{"compound": "Ir", "space_group": "Fm-3m, cubic", "system": "cleavage through a sheet of interstitial H in the (111) plane, H in the uncleaved crystal, H areal density 5.21 nm⁻², i.e. 1 per 3 primitive 2D cells, uncharged cell, interlayer spacing 2.22 Å at the cut", "method": "DFT (r2SCAN)", "net Bader charge of hydrogen [e]": -0.01, "closest H-Ir contact [Å]": 1.956, "dilation normal to the plane of the sheet [Å]": 0.07}